Computed values

the uncharged aqueous species [Ce(C6H6NO6)(H2O)5] (distorted capped square antiprismatic, doublet, ligand bound by 1 amine N and 3 carboxyl O; ligand, in any protonation state: nitrilotriacetate) was studied in ωB97M-V/SMD//B3LYP-D4 with no outer waters, where its intrinsic atomic orbital (IAO) charge of the Ce atom equals 1.37 e, its intrinsic atomic orbital charge on the nitrilotriacetate ligand equals -2.06 e, its average intrinsic atomic orbital (IAO) charge per coordinated water molecule equals 0.14 e, its IAO charge on the most positive H equals 0.425 e and its integrated spin density on Ce equals 1.01.